We ran DFT (r2SCAN) on Rb₃CmSb₂O₆ in #164 and found that its net magnetic moment is 0.00 μB per formula unit.

When Ra₄CmIr₃O₁₂ in #12 is calculated with DFT (r2SCAN), the net magnetic moment is 0.00 μB per formula unit.

When CuCm₂(SO₄)₂(TeO₃)₂ in #2 is calculated with DFT (r2SCAN), the net magnetic moment is 0.00 μB per formula unit.

When CrCmOS₂ in #12 is calculated with DFT (r2SCAN), the net magnetic moment is 0.00 μB per formula unit.

When BaAgCmTe₃ in #63 is calculated with r2SCAN+rVV10, the net magnetic moment is 0.00 μB per formula unit.

We ran DFT (r2SCAN) on AmCmZr2O7 in Imma and found that its net magnetic moment is 1 μB per formula unit and its μ_0M is 0.077 T.

We ran DFT (r2SCAN) on YbCmV₂O₈ in #119 and found that its net magnetic moment is 6 μB per formula unit and its μ_0M is 0.43 T.

We ran DFT (r2SCAN) on SrCmAtO₆ in #163 and found that its net magnetic moment is 0.00 μB per formula unit.

We ran DFT (r2SCAN) on MnAlCm3S7 in P63 and found that its net magnetic moment is 0.00 μB per formula unit.

When GdCmZr₂O₇ in #74 is calculated with DFT (r2SCAN), the net magnetic moment is 0.00 μB per formula unit.

We ran DFT (r2SCAN) on Cm₂SnS₅ in #55 and found that its net magnetic moment is 0.00 μB per formula unit.

When SrNiCmO₄ in #107 is calculated with r2SCAN+U, the net magnetic moment is 8 μB per formula unit, the μ_0M is 1.06 T and the electron spin polarisation at ε_F is 100 %.